DFT results

Calculations on W (tungsten) (Im$\bar{3}$m, no. 229) (under a constant hydrostatic tension of 2 GPa, in tension along [111], other stresses relaxed, stress and strain counted from the hydrostatic state) with DFT-r2SCAN yield a transverse strain (along [1-10], at 1% tensile strain) of -0.3 %, a transverse strain (along [1-10], at 2.5% tensile strain) of -0.7 %, a transverse strain (along [1-10], at 5% tensile strain) of -1.4 %, a transverse strain (along [1-10], at 7.5% tensile strain) of -2.1 %, a transverse strain (along [1-10], at 10% tensile strain) of -2.8 % and a transverse strain (along [1-10], at 12.5% tensile strain) of -3.3 %.
With DD-RSH-CAM, we obtain for the Ag$_\text{Y}$ defect in bixbyite yttria (on the 8a site with 6 O neighbours at a mean 2.28 Å) (remark: less sure for a partly filled d or f shell; the host's gap may be too wide) a transition level above valence band (0/-1) of 2.46 eV, a transition level below conduction band (0/-1) of 4.62 eV, a transition level above valence band (-1/-2) of 3.17 eV and a transition level below conduction band (-1/-2) of 3.91 eV.
Calculations on the reaction SiH2Cl* → SiHCl* + H* (decomposition of an adsorbed fragment; the group's H moves to a surface Si atom that is three or more bonds from its site, and its Si atom bonds to a surface Si atom that is two bonds from its site) at the two atoms of one dimer (Si-SiH2Cl and Si-Cl) on otherwise clean Si(001)-2×1, with one P atom in the nearest like top site that isn't bonded to the site (2.36 nm² cell) with rev-vdW-DF2//r²SCAN+rVV10 (remark: r2SCAN+rVV10 missed its lab check on barriers; a bare dimer is flat rather than buckled in some state; a lower path may exist; its electronic state is in doubt) yield an activation barrier of 1.14 eV and a reverse barrier of 1.53 eV.
Calculations on monoclinic Hf$_{0.5}$Zr$_{0.5}$O$_2$, space group P21/c, doped with scandium (12.5% of cation sites) and containing 3.12% compensating oxygen vacancies (stress-free, one quasi-random Hf14Zr14Sc4O62 cell) with DFT-HSE06 (remark: not checked against measurements) yield a shortest edge of the pseudocubic cell of 5.153 Å, a middle edge of the pseudocubic cell of 5.169 Å and a longest edge of the pseudocubic cell of 5.304 Å.
With DFT-r2SCAN, we obtain for the Fe$_\text{Al}$ defect in magnesium aluminate spinel a unpaired electrons (charge +2) of 3, a unpaired electrons (charge +1) of 2, a unpaired electrons (charge 0) of 5, a unpaired electrons (charge -1) of 4, a local moment on the Fe atom (charge +2, in its PAW sphere) of 2.62 μB and a local moment on the Fe atom (charge +1, in its PAW sphere) of 1.92 μB.
With DFT-HSE06, we obtain for TaN(001)/a-HfO$_2$/TaN(001) stack with 4.8 excess O nm⁻² and an interstitial H (3.2 Å inside the electrode from interface 1, 8.0×10¹³ per cm²) (remark: one site in one model; includes a wider rearrangement of the stack; not checked against measurements) a formation energy at the electrode's Fermi level (against H2 molecules) of 0.61 eV.
With r²SCAN on r²SCAN+rVV10 geometries, we obtain for reacted HCl (split into Cl (on Al) and H (on O)) on clean amorphous Al$_2$O$_3$ surface (coverage 0.90 per nm²) (remark: one small patch, and a learned potential made the glass; other products may be lower) a shift of the vacuum level by the adsorbate (relative to the adsorbate-free surface) of 0.19 eV.
Calculations on ClF$_3$ on TiN(111) with θ(O) = 1 ML in the next N lattice positions and θ(H) = 1/3 ML on top of the O (coverage 1.08 per nm², reacted: split into Cl (on Ti), 2 × F (on Ti) and HF (with H from the surface, unbound), 3 Cl-F bonds opened) with rev-vdW-DF2 (remark: an idealized termination) yield a shortest bond from adsorbate F to surface Ti of 1.78 Å.
Calculations on Sb substituting for Ag at an intrinsic stacking fault (ISF) on (111) in Ag (silver) (Fm$\bar{3}$m, no. 225) (relative to its site in the bulk) with PBEsol on rescaled r²SCAN geometries (VASP) (remark: not checked against measurements) yield a site energy (1.2 Å from the fault's middle, in hexagonal stacking) of -0.083 eV and a site energy (3.6 Å from the fault's middle, in cubic stacking) of -0.039 eV.
Calculations on tricarbonyl(trimethylenemethane)ruthenium adsorbed on a full inhibitor layer of trimethoxy(propyl)silane (bound by Si(nPr)(OMe)3 + H* → SiC5H13O2* + CH4O; 1.6 per nm²) on amorphous Ta$_2$O$_5$ surface with an OH density of 4.7 nm⁻² (1.27 nm² cell, gas at 10 Pa) with transition-state theory on HSE06-D3(BJ)//r²SCAN+rVV10 (remark: not checked against measurements; one patch of a glass that a learned potential made; the slab has a lower form; with estimated vibrations) yield a log10 of the equilibrium fractional coverage by the intact molecule, ignoring reactions (250 °C) of -7.3.
Calculations on Sc on Ru's site at the intrinsic stacking fault on (111) in Ru (Fm-3m) with r²SCAN (VASP) (remark: not checked against measurements) yield a segregation energy (on the site nearest the fault plane, negative if bound) of 0.455 eV and a segregation energy (on the lowest site near the fault, negative if bound) of -0.113 eV.
With ωB97X-D3(BJ), we obtain for the pre-reaction complex in the gas-phase reaction of HfCl$_4$ with SiF(OH)(OSiH$_3$)$_2$ to give Hf(OSiF(OSiH$_3$)$_2$)Cl$_3$ and HCl (singlet; second reactant: a molecular model of a silanol beside a fluoride; surface modeled: silica) a Hf-Cl distance (bond that the reaction breaks) of 2.37 Å, a Hf-Cl Mayer bond order (bond that the reaction breaks) of 1.02, a H-O distance (bond that the reaction breaks) of 0.97 Å, a H-O Mayer bond order (bond that the reaction breaks) of 0.89, a Hf-O distance (bond that the reaction forms) of 2.31 Å and a Hf-O Mayer bond order (bond that the reaction forms) of 0.32.
Calculations on a Ga atom (neighbours O at 1.88, 1.90 and 1.90 Å; H at 1.53 Å; nearest metal Ga at 3.20 Å; 1.53 Å from the defect) at an O vacancy holding one H (charge -1; as H on metal; the missing O was bonded to 1 In, 1 Ga and 1 Zn; nearest metals In at 1.9 Å, Ga at 2.1 Å, Zn at 2.1 Å, Ga at 2.8 Å and Ga at 3.2 Å) in amorphous-phase InGaZnO$_4$ with LAK on r²SCAN geometries (remark: such values missed their lab check; a learned potential made the glass; it may ionize in a larger cell; metals trap two of the electrons, and in HSE06 such forms are almost never as stable as charge +1) yield a quadrupole coupling C_Q of ⁷¹Ga of -34.4 MHz and a field-gradient asymmetry η of 0.24.
With DFT-r2SCAN, we obtain for the V$_\text{Si}$ defect in zircon-type hafnium silicate (in its lowest form at each charge) (remark: a doubtful state; not checked against measurements) a transition level above valence band (-1/-4) of 2.18 eV, a pressure coefficient of the transition level's height above the valence band (-1/-4) of 7 meV/GPa and a pressure coefficient of the transition level's depth below the conduction band (-1/-4) of 18 meV/GPa.
Calculations on the etch step (*Si)2CF2 + F2(g) → (*Si)CF3 + *SiF (F2 breaking the C-Si back bond; once the site has reacted with 1 F2; C in place of the reacting Si atom) on Si(100)-(2×1), with one F on each dimer atom (1.18 nm² cell) with HSE06-D3(BJ)//r²SCAN+rVV10 (remark: its k-points omit Γ, so the gap may be too wide) yield a calculated gap of the thin slab with its surface states (before the step) of 1.92 eV, a highest occupied level of the slab (before the step, relative to vacuum) of -7.17 eV, a lowest unoccupied level of the slab (before the step, relative to vacuum) of -5.25 eV, a calculated gap of the thin slab with its surface states (after the step, with any gaseous product gone) of 2.06 eV, a highest occupied level of the slab (after the step, with any gaseous product gone, relative to vacuum) of -7.19 eV and a lowest unoccupied level of the slab (after the step, with any gaseous product gone, relative to vacuum) of -5.13 eV.
Calculations on the gas-phase ion-pair formation e⁻ + NHSiMe3 → SiMe3⁺ + NH⁻ + e⁻ (parent molecule: trimethylsilylaminyl radical) with PBE0-D3(BJ)//ωB97X-D3(BJ) (remark: not checked against measurements) yield a thermochemical threshold energy at 0 K of 9.83 eV.
With PBEsol ΔSCF on r²SCAN+rVV10 geometries, we obtain for an N atom (in Cl2H2NSi; bonded to 2 H and Si; accepting an H bond from O, donating an H bond to O) of the adsorbed product of the step O-SiCl3* + NH3 → O-SiCl2(NH2)* + HCl (earlier: SiCl4 binds at O-H and loses Cl as HCl) on α-cristobalite SiO2(101) with 4.9 single silanols per nm² (coverage 0.61 per nm²) (remark: not checked against measurements; the product may have lower forms) a core-level N 1s binding-energy shift (relative to N bonded to 3 H in gaseous NH3) of -0.49 eV.
Calculations on HfO$_2$ (hafnia) (P2$_1$/c, no. 14) (baddeleyite structure, axes a < b < c, β = 100°, in compression along [100], other stresses relaxed) with DFT-r2SCAN yield a distance between the Hf-O neighbours that the load stretches most (at 10% compressive strain) of 2.239 Å, a distance between the Hf-O neighbours that the load stretches most (at 12% compressive strain) of 2.265 Å and a distance between the Hf-O neighbours that the load stretches most (at 14% compressive strain) of 2.292 Å.
With PBE0-D3(BJ)//ωB97X-D3(BJ), we obtain for the gas-phase dissociative ionization e⁻ + MoO(acac)2 → MoO(acac)⁺ + acac + 2 e⁻ (acac: acetylacetonato) (remark: not checked against measurements) a thermochemical threshold energy at 0 K of 10.60 eV.
With scalar-relativistic r²SCAN, we obtain for a free pair of neutral magnesium and rhodium atoms (lowest electronic state found) a highest occupied orbital energy (0.2 Å apart) of -4.93 eV, a highest occupied orbital energy (0.25 Å apart) of -4.83 eV, a highest occupied orbital energy (0.3 Å apart) of -4.75 eV, a highest occupied orbital energy (0.35 Å apart) of -4.63 eV, a highest occupied orbital energy (0.4 Å apart) of -3.88 eV and a highest occupied orbital energy (0.45 Å apart) of -4.31 eV.
With DFT-r2SCAN, we obtain for the bcc Mo(110) / 14.2 O atoms per nm² / bcc Mo(110) junction (listed from the bottom up, close-packed rows parallel) (remark: this method missed its lab check; an idealized interface) a work of separation (at the weakest cut) of 1.75 J/m².
With HSE06 on r²SCAN geometries (VASP), we obtain for one S atom replacing one C atom at the (0001)-plane stacking fault SF(4,1) in SiC (silicon carbide) (P6$_3$mc, no. 186) (4H polytype, Zhdanov numbers counted towards the Si face, charge 0) (remark: not checked against measurements; the charge may not stay on the guest; a lower structure may be missing) a segregation energy (on the site nearest the fault plane, negative if bound, from the bulk's hexagonal site) of -0.579 eV and a segregation energy (on the lowest site near the fault, negative if bound, from the bulk's hexagonal site) of -0.592 eV.
With optB88-vdW//rev-vdW-DF2, we obtain for the reaction SiH$_3$(a) → SiH$_2$(a) + H(a) on PtSi(011), Si termination, b < a < c axis convention (remark: not checked against measurements) a reaction energy (each species adsorbed separately) of -0.21 eV.
With ωB97X-D3(BJ), we obtain for the gas-phase protolysis Pt(MeCp)(CH3)3 + HN(CH3)2 → Pt(N(CH3)2)(MeCp)(CH3)2 + CH4 an activation entropy at 298 K and 1 bar (from separated reactants, singlet path) of -186.3 J/(mol K) and a zero-point contribution to the activation enthalpy (from separated reactants, singlet path) of -12.0 kJ/mol.
Calculations on an unsupported (110) nanosheet comprising 4 cationic layers of t-ZrO$_2$ (P42/nmc) (indexed on a 3.6 × 3.6 × 5.2 Å cell, with 2 × (O replaced by 2 F) on each face per 26 Å² cell) with r²SCAN+rVV10 (remark: not checked against measurements; the film left that phase as it relaxed, and what it became depends on the search; the k-mesh can miss a band edge) yield an ionisation energy (mean of both faces) of 7.83 eV, an electron affinity (mean of both faces) of 3.41 eV and a calculated band gap (counting any surface states) of 4.43 eV.
Calculations on the gas-phase reaction Mo(OiPr)6 + NH3 → Mo(NH2)(OiPr)5 + iPrOH with transition-state theory on ωB97M-V//PBE0-D3(BJ) (remark: not checked against measurements; the barrier from the reactants' complex may be much higher) yield a log10 of the rate per molecule in s⁻¹ under 100 Pa of the co-reactant (200 °C) of -9.8, a log10 of the rate per molecule in s⁻¹ under 100 Pa of the co-reactant (300 °C) of -7.9 and a log10 of the rate per molecule in s⁻¹ under 100 Pa of the co-reactant (400 °C) of -6.5.
With B2GP-PLYP-D3(BJ)//ωB97X-D3(BJ), we obtain for the gas-phase dissociation WCl2(NH2) → WCl2 + NH2 (remark: not checked against measurements; a ground state's spin is unsure) a bond dissociation energy at 0 K of 4.34 eV.
Calculations on the gas-phase reaction GeMe → Ge + Me with r²SCAN-D4//PBE0-D3(BJ) yield a bond dissociation enthalpy at 298 K of 241.0 kJ/mol.
Calculations on the appearance of F⁺ from gaseous MoF$_4$Cl$_2$ under electron impact (co-products: MoF$_3$Cl$_2$ + 2 e⁻) with CCSD(T)//ωB97X-D3(BJ) (remark: not checked against measurements; some of this molecule's thresholds have a large triples correction) yield a thermochemical threshold energy at 0 K of 20.54 eV.
With optB88-vdW//rev-vdW-DF2, we obtain for CoCl$_2$ on Co/Si-terminated CoSi$_2$(110) (remark: the same calculation in rev-vdW-DF2 missed its lab check on binding energies) a harmonic free energy of adsorption at 10 Pa (200 °C) of -2.02 eV, a harmonic free energy of adsorption at 10 Pa (300 °C) of -1.74 eV and a harmonic free energy of adsorption at 10 Pa (400 °C) of -1.46 eV.
With ωB97M-V/SMD//B3LYP-D4, we obtain for the aqueous cleavage of the Si-C bond of Si(OH)3-CH2NH2 (a cluster model of a low-k film, as made or after a plasma) by water (3 further explicit waters, in pure water, associative path) (remark: this method missed its lab check) a Gibbs energy of the reactant complex relative to the separated reactants (25 °C) of 4.3 kJ/mol, a Gibbs energy of the first transition state relative to the separated reactants (Si-O forms, 25 °C) of 50.8 kJ/mol, a Gibbs energy of the intermediate relative to the separated reactants (adduct, 25 °C) of 22.2 kJ/mol, a Gibbs energy of the second transition state relative to the separated reactants (Si-C breaks and H transfer, 25 °C) of 100.8 kJ/mol and a Gibbs energy of the product complex relative to the separated reactants (25 °C) of -105.4 kJ/mol.
With DFT-r2SCAN, we obtain for O-deficient site (V_O) with added N close to the a-HfO$_2$/a-InGa$_3$Zn$_2$O$_8$ interface (0.2 Å into the amorphous HfO2 from interface 1) (remark: one site in one model; one charge is only metastable; the glass itself may hold the carrier; includes a wider rearrangement of the stack; its depth differs with its charge; the same calculation in HSE06 missed its lab check) a transition level above valence band of amorphous InGa3Zn2O8 (+2/+1) of 2.45 eV and a transition level above valence band of amorphous InGa3Zn2O8 (+1/0) of 2.39 eV.